Simulation summary

| crystal | symmetry | method | remark | result |
|---|---|---|---|---|
| Hf₄RhZn | P4/mmm, No. 123 | DFT (PBEsol) | without LO-TO splitting | maximum zone-center phonon frequency (no LO-TO splitting) 174 cm^-1 |
| Au₂Pt | Immm, No. 71 | DFT (PBEsol) | - | V/N 16.3 Å³ per atom |